{"compound": "ordered In0.25Ga0.25Al0.5P0.5Sb0.5", "space_group": "Cm", "system": "(010) facet, 6.2 Å film", "method": "DFT (r2SCAN)", "E_vac − E_VBM [eV]": 5.17}
{"compound": "CdHg2STe2", "space_group": "Imm2", "system": "(100) facet, 8.9 Å film", "method": "hybrid DFT (HSE06)", "E_vac − E_VBM [eV]": 5.58}
{"compound": "Br6CsSbSr", "space_group": "P312", "system": "(11-20) facet, 3.8 Å film", "method": "HSE12", "remark": "doubtful: the cells may differ in a second way, such as a distortion that only some of them made, so their differences needn't come from the stated change", "E_vac − E_VBM [eV]": 7.04}
{"compound": "Sr2Ag2NiO2Se2", "space_group": "I4/mmm", "system": "(100) surface, 5.9 Å film", "method": "hybrid DFT (HSE06)", "E_vac − E_VBM [eV]": 3.88}
{"compound": "In3GaSe3S", "system": "Zn substituting for Ga (next to 1 In, 1 S and 2 Se) in a sheet, 1 in 4", "method": "DFT (PBEsol)", "E_vac − E_VBM [eV]": 5.68}
{"compound": "Pd3V2S8", "space_group": "P-3m1", "system": "sheet, 1 layer", "method": "vdW-DF", "E_vac − E_VBM [eV]": 6.91}
{"compound": "CuRb2S4V", "space_group": "Fddd", "system": "(010) facet, 9.9 Å film", "method": "DFT (PBEsol)", "E_vac − E_VBM [eV]": 4.37}
{"compound": "NH4At", "space_group": "P-43m", "system": "(110) surface, 15.4 Å film", "method": "r2SCAN+D3(BJ)", "E_vac − E_VBM [eV]": 5.09}
{"compound": "BaMgS2", "space_group": "Pnma", "system": "(001) facet, 20.7 Å film", "method": "HISS", "E_vac − E_VBM [eV]": 6.76}
{"compound": "AsGaIn2Sb2", "space_group": "I-4m2", "system": "(100) facet, 11.0 Å film", "method": "DFT (r2SCAN)", "E_vac − E_VBM [eV]": 4.72}
{"compound": "Ca2O4Pt", "space_group": "Pbam", "system": "(100) facet, 5.7 Å film", "method": "HISS+SOC", "E_vac − E_VBM [eV]": 5.46}
{"compound": "ordered Cd0.8Hg0.2Se", "space_group": "I-4m2", "system": "(100) facet, 6.5 Å film", "method": "DFT (LDA)", "E_vac − E_VBM [eV]": 5.65}
{"compound": "AlSiP3", "space_group": "Pnma", "system": "(100) surface, 5.9 Å film", "method": "SCAN", "remark": "doubtful: the cells may differ in a second way, such as a distortion that only some of them made, so their differences needn't come from the stated change", "E_vac − E_VBM [eV]": 5.41}
{"compound": "Al3Ga2InP6", "space_group": "C2", "system": "(100) facet, 5.9 Å film", "method": "DFT (r2SCAN)", "E_vac − E_VBM [eV]": 5.83}
{"compound": "ordered AlP0.2As0.2Sb0.6", "space_group": "Imm2", "system": "(010) facet, 8.4 Å film", "method": "SG4", "E_vac − E_VBM [eV]": 4.70}
{"compound": "KNaTl2O2", "space_group": "Cm", "system": "(010) surface, 3.5 Å film", "method": "SOGGA", "E_vac − E_VBM [eV]": 3.29}
{"compound": "BaSe2Zn", "space_group": "Pnma", "system": "(001) facet, 7.6 Å film", "method": "hybrid DFT (HSE06)", "E_vac − E_VBM [eV]": 5.40}
{"compound": "O4Ra2Zr", "space_group": "I4/mmm", "system": "(100) facet, 10.5 Å film", "method": "DFT (r2SCAN)", "E_vac − E_VBM [eV]": 3.57}
{"compound": "ordered In0.75Ga0.25P0.25As0.75", "space_group": "Cm", "system": "(010) facet, 4.2 Å film", "method": "DFT (r2SCAN)", "E_vac − E_VBM [eV]": 5.44}
{"compound": "B3N2P", "space_group": "I-4m2", "system": "(100) facet, 5.5 Å film", "method": "HISS", "E_vac − E_VBM [eV]": 5.33}
{"compound": "Cd2MgSTe2", "space_group": "P3m1", "system": "(11-20) facet, 11.0 Å film", "method": "DFT (LDA)", "E_vac − E_VBM [eV]": 5.71}
{"compound": "I6LuSb", "space_group": "C2", "system": "two-dimensional (2D) nanosheet, 3 layers", "method": "r2SCAN+D4", "E_vac − E_VBM [eV]": 6.35}
{"compound": "AlGaTe3", "space_group": "Cc", "system": "(010) facet, 18.9 Å film", "method": "DFT (LDA)", "E_vac − E_VBM [eV]": 5.17}
{"compound": "Ca3InN3", "space_group": "Cmcm", "system": "(001) facet, 10.0 Å film", "method": "HISS", "E_vac − E_VBM [eV]": 4.24}
{"compound": "CdCu2GeS3Se", "space_group": "Cm", "system": "(010) facet, 11.7 Å film", "method": "HSE03", "E_vac − E_VBM [eV]": 6.16}
{"compound": "ordered Hf0.5Zr0.5SnS4", "system": "film, in (100) orientation,, about 12 Å thick, with Se for the outermost S", "method": "HISS", "E_vac − E_VBM [eV]": 6.61}
{"compound": "ordered InP0.75Sb0.25", "space_group": "R3m", "system": "(11-20) facet, 8.5 Å film", "method": "DFT (PBEsol)", "E_vac − E_VBM [eV]": 5.01}
{"compound": "ordered InP0.5As0.5", "space_group": "Pmc21", "system": "(010) facet, 7.3 Å film", "method": "DFT (r2SCAN)", "E_vac − E_VBM [eV]": 5.11}
{"compound": "InGa2AlO6", "space_group": "C2/c", "system": "(001) surface, 7.8 Å film", "method": "DFT (PBEsol)", "E_vac − E_VBM [eV]": 6.34}
{"compound": "RhPoBr", "system": "neutral Rh vacancy in a sheet, 36-atom cell", "method": "DFT (LDA)", "E_vac − E_VBM [eV]": 5.12}
{"compound": "Ga2GeTe", "space_group": "I-42d", "system": "(110) surface, 16.8 Å film", "method": "r2SCAN+rVV10", "E_vac − E_VBM [eV]": 4.80}
{"compound": "Br2Li4NNa", "space_group": "R-3m", "system": "(11-20) facet, 9.5 Å film", "method": "DFT (LDA)", "E_vac − E_VBM [eV]": 3.73}